r2SCAN+rVV10 gives antiparallel bilayer HfSe<sub>2</sub> halfway between the AbC AcB and AbC BaC stackings (under a vertical pressure of 8 GPa, sites lettered from the bottom, anions in capitals) (remark: not checked against measurements) a ΔE (ΔH) relative to AbC AcB stacking of 60.04 meV per unit cell and an interlayer spacing d (between the facing atomic planes) of 2.706 angstrom.
r2SCAN+rVV10 predicts that an antiparallel bilayer of ZrSe2 with its upper layer shifted 1/6 of the cell's long diagonal from AbC CbA stacking (under a vertical pressure of 1 GPa, sites lettered from the bottom, anions in capitals, AbC AcB is at 1/3) (remark: not checked against measurements) has a ΔE (ΔH) relative to AbC AcB stacking of 62.79 meV per unit cell, an interlayer spacing d (between the facing atomic planes) of 3.292 angstrom and a change in electrostatic potential from the bottom vacuum to the top vacuum of 18.6 mV.
DFT (LDA) predicts that an anti-aligned van der Waals bilayer of SnS<sub>2</sub> with an AbC bottom layer and a CbA top layer (under a vertical pressure of 4 GPa, sites lettered from the bottom, anions in capitals) (remark: not checked against measurements) has a ΔE (ΔH) relative to AbC AcB stacking of 307.99 meV per unit cell and an interlayer spacing d (between the facing atomic planes) of 3.201 angstrom.
optB86b-vdW gives antiparallel bilayer HfS<sub>2</sub> halfway between the AbC AcB and AbC BaC stackings (under a vertical pressure of 4 GPa, sites lettered from the bottom, anions in capitals) (remark: not checked against measurements; sensitive to the choice of valence shells) a ΔE (ΔH) relative to AbC AcB stacking of 33.00 meV per unit cell and an interlayer spacing d (between the facing atomic planes) of 2.741 angstrom.
optB86b-vdW predicts that an anti-aligned van der Waals bilayer of PtSe<sub>2</sub> with an AbC bottom layer and a CbA top layer (under a vertical pressure of 8 GPa, sites lettered from the bottom, anions in capitals) (remark: not checked against measurements; sensitive to the choice of valence shells) has a ΔE (ΔH) relative to AbC AcB stacking of 624.14 meV per unit cell and an interlayer spacing d (between the facing atomic planes) of 3.110 angstrom.
DFT (LDA) predicts that antiparallel bilayer SnSe<sub>2</sub> halfway between the AbC AcB and AbC BaC stackings (under a vertical pressure of 8 GPa, sites lettered from the bottom, anions in capitals) (remark: not checked against measurements) has a ΔE (ΔH) relative to AbC AcB stacking of 97.96 meV per unit cell and an interlayer spacing d (between the facing atomic planes) of 2.240 angstrom.
DFT (LDA) gives an anti-aligned van der Waals bilayer of PtS<sub>2</sub> with an AbC bottom layer and a CbA top layer (under a vertical pressure of 4 GPa, sites lettered from the bottom, anions in capitals) (remark: not checked against measurements) a ΔE (ΔH) relative to AbC AcB stacking of 350.64 meV per unit cell and an interlayer spacing d (between the facing atomic planes) of 3.191 angstrom.